* CrH5N2 in C2/c: r2SCAN+rVV10 net spin moment 0.00 μB per atom
* BaKSb in P63/mmc: r2SCAN+rVV10 volume 38.2 Å³/atom
* NbCsBr3 in P63/mmc: HSE06 volume 33.4 Å³/atom
* Y3Te4 in R-3m: PBE crystal density 5.37 g/cc, E_hull (compound itself excluded from the hull) 64 meV atom⁻¹, crystal binding energy relative to isolated atoms 4.53 eV atom⁻¹, DOS(EF) 0.28 per eV per atom
* Pd3S4Cl2 in P-1: HSE06 calculated direct band gap 1.58 eV
* Ho2(BF4)3F3 in C2: HSE06 E_form -3.46 eV atom⁻¹
* TaCuRb2S4 in Fddd: r2SCAN+rVV10 E_form -1.26 eV atom⁻¹
* YbBa2SbO6 in Fm-3m: r2SCAN crystal density 7.51 g/cc, E_hull (compound itself excluded from the hull) -132 meV atom⁻¹, crystal binding energy relative to isolated atoms 5.42 eV atom⁻¹
* tetragonal strontium hafnate: r2SCANh net spin moment 0.00 μB per atom
* Cu2ZnSiPo4 in I-4: HSEsol calculated direct band gap 0.18 eV, crystal density 7.57 g/cc, E_hull (compound itself excluded from the hull) 85 meV atom⁻¹
* MnSr2O4 in I4/mmm: r2SCAN+U crystal density 5.45 g/cc, E_hull (compound itself excluded from the hull) -6 meV atom⁻¹
* Os6Ce2B in Fm-3m: r2SCAN net spin moment 0.00 μB per atom